Calculated properties

inverse trirutile Cr2WO6 / r2SCAN meta-GGA (remark: without LO-TO splitting) / ω_max(Γ): 848 cm^-1
Cu2SiTe2Se (space group Cc), (001) surface / r²SCAN+rVV10 (remark: may be polar) / surface energy σ: 0.48 J/m²
Y5ZnS4 (space group I4/m, No. 87) / r2SCAN meta-GGA / volume per atom: 21.9 Å3/atom
Sr4AsI5 (space group C2/m) / G₀W₀@r²SCAN / fast impact-ionisation onset E_onset (electrons, G0W0): 6.93 eV / theoretical G₀W₀ bandgap Eg entering the impact ionisation rates: 3.56 eV / G0W0 onset energy for rapid impact ionization by hot holes: 8.6 eV / hot-electron lifetime 15 eV above the conduction band edge (G0W0): 0.62 fs
YPdGa (space group Pnma, No. 62) / r2SCAN meta-GGA / volume per atom: 19.6 Å3/atom
NiRhB (space group Pnma, No. 62) / r2SCAN meta-GGA / bulk elastic modulus: 281 GPa
MgCdTe2 (space group P-4m2, No. 115) / Boltzmann equation in r²SCAN+rVV10 / r2SCAN BTE coherent share of κ_lat at 300 K: 0.90 % / r2SCAN Boltzmann-transport lattice thermal conductivity anisotropy (highest/lowest direction) at 300 K: 1.14 / vdW-corrected r2SCAN phonon thermal conductivity κph in the direction of poorest heat conduction at 300 K: 4.85 W/m-K / mean ratio of phonon line width to phonon frequency at 300 K (DFT-BTE, r2SCAN): 1.33 % / BTE-calculated mean phonon thermal conductivity κph at 300 K using the r²SCAN functional: 5.29 W/m-K
Hf2GeSi3 (space group C222_1, No. 20) / r2SCAN meta-GGA / net magnetization: 0.00 μ_B/atom
Ag2MgGeSe4 (space group I-4, No. 82) / r2SCAN meta-GGA / enthalpy of formation: -0.55 eV atom⁻¹
ZnAlPS (space group R3m, No. 160) / HSEsol / theoretical Eg^dir: 3.01 eV / mass density: 3.27 g/cc / E_compound − E_competing phases: -5 meV/atom
Er3CuAl3Si2 (space group P-62m) / linear response in r²SCAN / EPC constant λ: 0.39
Ca2Pd2Sn (110) (space group C2/c, No. 15) / r2SCAN meta-GGA / WF: 2.41 eV